compound & space group & case & theory & result \\
\hline
InB$_{5}$P$_{3}$As$_{3}$ & Cm, No. 8 & $\mathrm{Te_{As}}$ center (next to 3 B and 1 In), site fraction 1/9 & vdW-DF & density of states within about 0.4 eV of the Fermi level 0.186 states/eV per atom \\
MgSc$_{2}$Si$_{2}$ & P4/mbm, No. 127 & - & PBEsol & density of states within about 0.4 eV of the Fermi level 0.405 states/eV per atom \\
PdAu$_{4}$InSn$_{2}$ & Pm, No. 6 & $\mathrm{As_{Sn}}$ center (next to 6 Au, 2 In and 2 Pd), site fraction 1/8 & PBEsol & density of states within about 0.4 eV of the Fermi level 0.341 states/eV per atom \\
ω-Ti & - & $\mathrm{Ga_{Ti}}$ center (11-fold site), site fraction 1/36 & HISS & density of states within about 0.4 eV of the Fermi level 0.527 states/eV per atom \\
WMo$_{2}$O$_{8}$ & - & $\mathrm{W_{Mo}}$[0] center in a sheet, simulation box of 33 atoms & HSE06 & density of states within about 0.4 eV of the Fermi level 0.191 states/eV per atom \\
ordered Sn$_{0.5}$Si$_{0.1}$Ge$_{0.4}$ & Cm, No. 8 & - & AM05 & density of states within about 0.4 eV of the Fermi level 0.092 states/eV per atom \\
V3W & Fm-3m & neutral V vacancy (next to 8 V), 32-atom cell & HSE06 & density of states within about 0.4 eV of the Fermi level 1.037 states/eV per atom \\
Ta2TiSi3C6 & P3m1 & neutral Si vacancy (site 1 of 3), 36-atom cell & PBEsol & density of states within about 0.4 eV of the Fermi level 0.377 states/eV per atom \\
Y$_{2}$PdGa$_{2}$ & C2/m, No. 12 & $\mathrm{Zn_{Ga}}$ center (4-fold site), 12.5% Zn-doped & r2SCAN+SOC & density of states within about 0.4 eV of the Fermi level 0.653 states/eV per atom \\
Fe$_{6}$CoPd$_{3}$Ni$_{2}$ & P4mm, No. 99 & $\mathrm{Li_{Pd}}$ center (site 2 of 3), 16.7% Li-doped & PBEsol & density of states within about 0.4 eV of the Fermi level 0.898 states/eV per atom; spin polarisation near the Fermi level -49.19 %; net spin moment of the cell 39.8 μB; largest spin moment on one atom 2.838 μB \\
Hf$_{3}$TaN$_{4}$ & Pmm2, No. 25 & $\mathrm{C_{i}}$[0] center, simulation box of 32 atoms & r2SCAN & density of states within about 0.4 eV of the Fermi level 0.273 states/eV per atom \\
Sr$_{2}$PtZn$_{7}$ & P-4m2, No. 115 & $\mathrm{Xe_{i}}$[0] center, simulation box of 30 atoms & TASK & density of states within about 0.4 eV of the Fermi level 0.374 states/eV per atom \\
TaFe$_{4}$In & F-43m, No. 216 & $\mathrm{In_{Ta}}$[0] center, simulation box of 24 atoms & TPSS & density of states within about 0.4 eV of the Fermi level 0.734 states/eV per atom; spin polarisation near the Fermi level -8.24 %; net spin moment of the cell 29.85 μB; largest spin moment on one atom 2.014 μB \\
UNiAs2 & P4/nmm & neutral As interstitial, 32-atom cell & LDA & density of states within about 0.4 eV of the Fermi level 1.591 states/eV per atom; spin polarisation near the Fermi level -0.08 %; net spin moment of the cell 0.208 μB; largest spin moment on one atom 1.552 μB \\
Y$_{2}$RhSi$_{3}$ & P6$_{3}$/mmc, No. 194 & - & optB88-vdW & density of states within about 0.4 eV of the Fermi level 0.327 states/eV per atom \\
ScTe & P6$_{3}$/mmc, No. 194 & (11-20) face, 6.1 Å thick film & HISS & density of states within about 0.4 eV of the Fermi level 0.475 states/eV per atom \\
Rh$_{15}$IrPt$_{20}$ & Cm, No. 8 & - & WC & density of states within about 0.4 eV of the Fermi level 1.571 states/eV per atom \\
TiMo$_{3}$S$_{8}$ & Pmm2, No. 25 & $\mathrm{O_{i}}$[0] center, simulation box of 24 atoms & HSE06+D3(BJ) & density of states within about 0.4 eV of the Fermi level 0.143 states/eV per atom \\
Mg$_{3}$LaAl$_{8}$ & P3, No. 143 & $\mathrm{Mg_{Al}}$[0] center (site 1 of 4), simulation box of 36 atoms & r2SCAN & density of states within about 0.4 eV of the Fermi level 0.398 states/eV per atom \\
V$_{9}$Mo & C2/m, No. 12 & - & TM & density of states within about 0.4 eV of the Fermi level 1.485 states/eV per atom \\
TiW$_{7}$ & Im-3m, No. 229 & $\mathrm{Mg_{Ti}}$ center, site fraction 1/4 & HSE06 & density of states within about 0.4 eV of the Fermi level 0.458 states/eV per atom \\
1T-PtSe$_{2}$ & - & $\mathrm{Bi_{Pt}}$ center, site fraction 1/9 & LDA & density of states within about 0.4 eV of the Fermi level 0.233 states/eV per atom \\
Zr$_{3}$IrN & Cmcm, No. 63 & - & SG4 & density of states within about 0.4 eV of the Fermi level 0.610 states/eV per atom \\
TiHfCN & P4mm, No. 99 & $\mathrm{O_{C}}$ center (site 1 of 3), site fraction 1/12 & r2SCAN & density of states within about 0.4 eV of the Fermi level 0.299 states/eV per atom \\